First-principles data

| Crystal | Space group | Method | Result |
|---|---|---|---|
| Ba3Pd2Au4 | C2/m | DFT-r2SCAN | avg. Bader charge (Ba) 1.36 e; avg. Bader charge (Pd) -0.60 e; avg. Bader charge (Au) -0.72 e |
| half-Heusler lithium zinc arsenide | - | DFT-r2SCAN | avg. Bader charge (Li) 0.87 e; avg. Bader charge (Zn) 0.49 e; avg. Bader charge (As) -1.36 e |